DFT results

r2SCAN meta-GGA predicts that NaLaRe2O6 (Pmn21) has a mass density of 8.70 g/cc, a ΔE vs. competing phases of 97 meV atom⁻¹ and a cohesive energy (E_coh) of 5.91 eV per atom.

r2SCAN+U gives La2MnGeO6 (R-3) a calculated band gap E_g of 2.99 eV.

r2SCAN meta-GGA predicts that NaLi4Pt2Bi2 (P3m1) has a ΔE_f of -0.49 eV per atom.

r2SCAN+U predicts that SFMO (P21/c) has a ΔE_f of -2.56 eV per atom.

r2SCAN meta-GGA predicts that CaFe3N4 (I-42m) has a cell volume per atom of 11.8 Å³ per atom.

r2SCAN+rVV10 gives Ag3VS4 (Pmn21) a ΔE_f of -0.47 eV per atom.

r2SCAN meta-GGA predicts that RbLiMg2F6 (P-31m) has a ΔE_f of -3.52 eV per atom.

r2SCAN meta-GGA gives La2Mn2O7 (Cmc21) a ΔE_f of -2.87 eV per atom.

r2SCAN+rVV10 predicts that PdCl2 (C2/m) (no spin) has a mass density of 4.29 g/cc and a cohesive energy (E_coh) of 3.01 eV per atom. When PdCl2 (orthorhombic, Pnnm) is measured, the density is 4 g/cm³ (291 K). When PdCl2 (phase not stated) is measured, the cohesive energy is 2.83 eV per atom (heats of formation).

r2SCAN+rVV10 gives RbBiCdTe3 (Cmcm) a magnetization M of 0.00 μB/atom.

GGA-PBEsol gives NaMgCd3P3 (P21/m) a mass density of 4.53 g/cc.

PBEsol against the same structure gives CdI2-type manganese dioxide (compare: structure) a PBEsol energy relative to the lower-energy structure in its trial report of 78 meV atom⁻¹.

r2SCAN+rVV10 gives TaBS4 (I222) a magnetization M of 0.00 μB/atom.

r2SCAN meta-GGA gives CuFeF7 (P-1) a cell volume per atom of 11.9 Å³ per atom.

an independent-particle absorption spectrum (r2SCAN+U, shifted to HSE06's gap) predicts that FeScF6 (R-3) (gap: HSE06, wavelength: 589, thickness: 500) has a calculated offset of the absorption edge above E_g of 0.05 eV, a spread in the absorption edge across light polarizations of 0.01 eV, an α at λ = 589 nm of 0.00 per μm, a theoretical maximum solar cell efficiency for a film 500 nm thick of 0.0 %, an index of refraction n for 589 nm light of 1.52 and a Δn at 589 nm of 0.005.

HSE06 hybrid DFT predicts that TlAgS (P21/m) has a calculated smallest direct gap of 1.62 eV.